Computed values

Compound  Space group  Case  Method  Remark  Result
Y5TiN6  C2/m  -  PBEsol  -  N(E) within ~0.4 eV of E_F 0.158 states/eV per atom
RhPd4Cu5  P4/mmm  neutral Cu vacancy (site 2 of 3), 40-atom cell  r2SCAN+rVV10  -  N(E) within ~0.4 eV of E_F 0.888 states/eV per atom; spin polarisation of the electronic states near the Fermi level -23.16 %; net spin magnetic moment per cell 6.481 μB; largest on-site spin moment 1.074 μB
TaNbW2S8  P-6m2  Sb on the S site (site 2 of 4), site fraction 1/24  LDA  -  N(E) within ~0.4 eV of E_F 0.512 states/eV per atom
TaNi2Ge3  P4/mmm  -  PBEsol  -  N(E) within ~0.4 eV of E_F 0.622 states/eV per atom
Y3InO  P63/mmc  -  PBEsol  -  N(E) within ~0.4 eV of E_F 0.821 states/eV per atom
Y8GaGe3Te4  R-3m  neutral Ge-on-Te antisite defect (site 1 of 2), 32-atom supercell  PBEsol  -  N(E) within ~0.4 eV of E_F 0.463 states/eV per atom
HfPt6Cu  P4/mmm  neutral Pt-on-Cu antisite defect, 32-atom supercell  HSE06  -  N(E) within ~0.4 eV of E_F 0.621 states/eV per atom
hollandite-type KCr4O8  -  neutral Cr monovacancy, 26-atom supercell  PBEsol  -  N(E) within ~0.4 eV of E_F 0.340 states/eV per atom; spin polarisation of the electronic states near the Fermi level 95.78 %; net spin magnetic moment per cell 12 μB; largest on-site spin moment 1.737 μB
D022 tantalum trialuminide  -  Nb on the Ta site, site fraction 1/9  rev-vdW-DF2  -  N(E) within ~0.4 eV of E_F 0.179 states/eV per atom
Ag5Au3Al6  Amm2  -  WC  -  N(E) within ~0.4 eV of E_F 0.227 states/eV per atom
W4NiIr5Co6  Cmc21  far configuration  r2SCAN  -  N(E) within ~0.4 eV of E_F 0.549 states/eV per atom; spin polarisation of the electronic states near the Fermi level 9.51 %; net spin magnetic moment per cell 12.67 μB; largest on-site spin moment 1.467 μB; E_int of the pair (< 0 for attraction) -0.061 eV
CoHfF6  Fm-3m  Cu on the Co site, site fraction 1/4  r2SCAN+rVV10  doubtful: the run may have ended in a false, metastable or unconverged electronic or spin state  N(E) within ~0.4 eV of E_F 0.361 states/eV per atom; spin polarisation of the electronic states near the Fermi level -100 %
Y2IrNi3  R-3m  -  HSE06  -  N(E) within ~0.4 eV of E_F 0.580 states/eV per atom
ScNi2Au  P4/mmm  -  r2SCAN+rVV10  doubtful  N(E) within ~0.4 eV of E_F 0.331 states/eV per atom
NbW3S6Se2  Imm2  neutral W monovacancy (next to 3 S and 3 Se), 24-atom supercell  GFN1-xTB (tight binding)  -  N(E) within ~0.4 eV of E_F 0.525 states/eV per atom
Ti2FeCoSb2  P-4m2  W on the Ti site, site fraction 1/8  PBEsol  -  N(E) within ~0.4 eV of E_F 0.915 states/eV per atom; net spin magnetic moment per cell 0.000 μB; largest on-site spin moment 0.000 μB
ZrRuCoGa  F-43m  -  LDA  -  N(E) within ~0.4 eV of E_F 0.284 states/eV per atom
Pt2AgB  P21/m  -  mBEEF  -  N(E) within ~0.4 eV of E_F 0.252 states/eV per atom
ScCu5Ga6Si  P1  far pair  HSEsol  -  N(E) within ~0.4 eV of E_F 0.213 states/eV per atom
TaMn2Ga  P4/mmm  Ti on the Ta site, site fraction 1/8  r2SCAN  doubtful  N(E) within ~0.4 eV of E_F 0.621 states/eV per atom; spin polarisation of the electronic states near the Fermi level -8.43 %; net spin magnetic moment per cell 26 μB; largest on-site spin moment 2.324 μB
PdS2  Pnnm  -  LDA  -  N(E) within ~0.4 eV of E_F 0.536 states/eV per atom
NbB3  C2/c  Ta on the Nb site, 25% Ta-doped  r2SCAN  -  N(E) within ~0.4 eV of E_F 0.227 states/eV per atom
VW2B2  P4/mbm  neutral H interstitial, 30-atom supercell  r2SCAN  -  N(E) within ~0.4 eV of E_F 0.422 states/eV per atom
Pt2S2SeTe  Cm  Bi on the Pt site (next to 1 S, 2 Se and 3 Te), site fraction 1/12  HSE06  -  N(E) within ~0.4 eV of E_F 0.133 states/eV per atom
Ba2MgAl7  P-4m2  neutral Al monovacancy (site 3 of 5), 30-atom supercell  r2SCAN  -  N(E) within ~0.4 eV of E_F 0.291 states/eV per atom
PdCoGe  P-62m  -  LDA  not the ground state  N(E) within ~0.4 eV of E_F 1.135 states/eV per atom; spin polarisation of the electronic states near the Fermi level -59.81 %; largest on-site spin moment 0.991 μB
Sr2Zn3InAl4  P-4m2  -  WC  -  N(E) within ~0.4 eV of E_F 0.323 states/eV per atom
SrRh6SbAs3  P-6m2  neutral Rh monovacancy (11-fold site), 33-atom supercell  r2SCAN+SOC  -  N(E) within ~0.4 eV of E_F 0.475 states/eV per atom
TiFeCoGa  F-43m  neutral Fe monovacancy, 32-atom supercell  r2SCAN  -  N(E) within ~0.4 eV of E_F 0.364 states/eV per atom
MgY3Zn4  R-3m  -  LDA  -  N(E) within ~0.4 eV of E_F 0.643 states/eV per atom
RuCu3Zn4  P4/mmm  Al on the Zn site, site fraction 1/16  r2SCAN  -  N(E) within ~0.4 eV of E_F 0.359 states/eV per atom
Co8Ge  I4/mmm  -  r2SCAN  -  N(E) within ~0.4 eV of E_F 0.764 states/eV per atom; spin polarisation of the electronic states near the Fermi level -63.15 %; largest on-site spin moment 1.867 μB